Calculated properties

Crystal	Symmetry	System	Theory	Remark	Result
NbRh3Ga2	P4/mmm	-	DFT-LDA	doubtful: it includes the strain energy of another functional's geometry	formation energy -0.63 eV per atom
Cu2TeI6	R-3	-	r²SCAN+rVV10+SOC	-	formation energy -0.40 eV per atom
Nb3Mo2WRu3Ni3	P-1	-	optB86b-vdW	-	density of states within about 0.4 eV of the Fermi level 0.797 states/eV per atom
Al2SiS	I-42d	-	MS2	-	hole mass (harmonic mean over directions) 0.650 m_e
Nb5Mo	P4/mmm	-	hybrid DFT (HSE06)	-	density of states within about 0.2 eV of the Fermi level 0.970 states/eV per atom
Cu2MgGeS2Te2	Fmm2	-	GW (G0W0 from HSE06)	-	computed smallest direct gap 1.198 eV
Bi2WO6	Aea2	-0.75% uniaxial deformation along [010]	GW (G0W0 from HSE06)	-	computed band gap 3.73 eV
BeZnTe2	Pmn2_1	+2.4% uniaxial deformation along [001]	r²SCAN0	-	computed band gap 3.57 eV